Q: What does DFT (r2SCAN) give for the (203) surface of Fe3Ni in P4/mmm, No. 123?
A: The γ_surf is 2.50 J m⁻².

Q: What does r2SCAN+rVV10 give for the (011) surface of KZnInSbAs in Pnma, No. 62?
A: The γ_surf is 0.54 J m⁻².

Q: What does DFT (r2SCAN) give for the (100) surface of Zn2CoO3 in Imm2, No. 44?
A: The γ_surf is 1.13 J m⁻².

Q: What does DFT (r2SCAN) give for the (0001) surface of Y2Zn17 in R-3m, No. 166 (alternative termination)?
A: The γ_surf is 1.26 J m⁻².

Task: estimate the DFT-PBEsol result for the (100) surface of CaIn5Pb2 in P4/mmm, No. 123.
Answer: γ_surf 0.55 J m⁻²

Task: estimate the DFT (r2SCAN) result for the (001) surface of YSiBr5 in P21/m.
Answer: γ_surf 0.01 J m⁻²

Q: What does DFT (r2SCAN) give for the (10-10) surface of ReB2-type WB2?
A: The γ_surf is 3.32 J m⁻².

Q: What does r2SCAN+rVV10 give for the (10-16) surface of NiPtS2Cl2 in P-3m1, No. 164?
A: The γ_surf is 0.57 J m⁻².

Q: What does r2SCAN+rVV10 give for the (001) surface of Hg2GeTe4 in I-4, No. 82?
A: The γ_surf is 0.33 J m⁻².

Task: estimate the DFT (r2SCAN) result for the (201) surface of Os2Ga5Al in Cmm2, No. 35 (remark: may be polar).
Answer: γ_surf 1.49 J m⁻²

Task: estimate the DFT (r2SCAN) result for the (110) surface of CaV2O6 in C2/m.
Answer: γ_surf 0.67 J m⁻²

Task: estimate the DFT (r2SCAN) result for the (0001) surface of Y3Mg3N5 in P63/mmc, No. 194 (remark: may be polar).
Answer: γ_surf 1.75 J m⁻²

Q: What does DFT (r2SCAN) give for the (001) surface of Re2OsIr in Pmm2, No. 25?
A: The γ_surf is 3.20 J m⁻².

Task: estimate the r2SCAN+rVV10 result for the (11-20) surface of NaSiN in R3m.
Answer: γ_surf 1.07 J m⁻²

Task: estimate the DFT (r2SCAN) result for the (111) surface of La3Bi3O11 in Pn-3.
Answer: γ_surf 0.41 J m⁻²

Q: What does r2SCAN+rVV10 give for the (10-11) surface of Cu3AsS3 in R3c, No. 161 (remark: may be polar)?
A: The γ_surf is 0.58 J m⁻².